Simulation summary

[r²SCAN+rVV10] TiAl(101) on HfO2(111) (baddeleyite structure) (remark: this method failed a lab check: a work of adhesion's change between two substrates): work of separation (WoS) = 1.63 J m⁻², W_adh (upper limit 2 × metal surface energy) = 1.63 J m⁻², contact angle θ = 102 deg
[r²SCAN+rVV10] CuZn (110)/Ca-ended orthorhombic perovskite-structured CaSnO₃ (010) stack (remark: this method failed a lab check: a work of adhesion's change between two substrates): work of separation (WoS) = 0.85 J m⁻², W_adh (upper limit 2 × metal surface energy) = 0.85 J m⁻², contact angle θ = 118 deg
[r²SCAN+rVV10] cubic CdSe (110) with a NiB (010) overlayer (remark: this method failed a lab check: work of separation): work of interfacial separation = 0.96 J m⁻²
[r²SCAN+rVV10] Ge (110) with a rhombohedral BaTiO₃ (112̄0) overlayer: work of interfacial separation = 1.17 J m⁻², closest atomic contact across the interface = 1.90 Å, interface dipole Δ = -1.41 eV
[r²SCAN+rVV10] Cu₃NbSe₄ (110) with a CdZnTe₂ (100) [zincblende (110)] overlayer: work of interfacial separation = 0.51 J m⁻², closest atomic contact across the interface = 2.45 Å, interface dipole Δ = -0.51 eV
[r²SCAN+rVV10] Ag₃PO₄ (110) with a CsAu (110) overlayer: work of interfacial separation = 1.20 J m⁻², closest atomic contact across the interface = 2.65 Å, interface dipole Δ = -1.54 eV
[r²SCAN+rVV10] Pm-3m HfRu(100) on R-3m AgInO2(01-12) (remark: this method failed a lab check: work of separation): work of interfacial separation = 3.33 J m⁻²
[r²SCAN+rVV10] MgB₄ (101) with a Nb₂B₃ (010) overlayer (remark: this method failed a lab check: work of separation): work of interfacial separation = 2.90 J m⁻²
[r²SCAN+rVV10] InBr (010) with a Ti₃Ge (100) overlayer (remark: this method failed a lab check: work of separation): work of interfacial separation = 1.53 J m⁻²
[r²SCAN+rVV10] Ce(111) on Sr-ended SrHfO3(101) (orthorhombic perovskite structure) (remark: this method failed a lab check: a work of adhesion's change between two substrates): work of separation (WoS) = 1.40 J m⁻², W_adh (upper limit 2 × metal surface energy) = 1.40 J m⁻², contact angle θ = 92 deg
[r²SCAN+rVV10] BaTiF₆ (112̄0) with a Pd (111) overlayer (remark: this method failed a lab check: work of separation): work of interfacial separation = 0.48 J m⁻²
[r²SCAN+rVV10] NbAu₂ (101̄0) with a Ti₂O (011̄1) overlayer: work of interfacial separation = 3.87 J m⁻², closest atomic contact across the interface = 2.21 Å, Φ(Ti₂O) − Φ(NbAu₂) = -0.46 eV